a Si dangling bond (backed by one Ge, one O and one Si) with As in place of the Si near the interface of HfO2/SiO2 on Si0.5Ge0.5(001) strained to Si, 0.6 Å into the Si0.5Ge0.5 from interface 1, the upper (001) face of Si0.5Ge0.5 against SiO2 by HISS (remark: one site in one model; shallow levels aren't counted) => lowest-energy charge state over the entire Si0.5Ge0.5 bandgap 0.00 e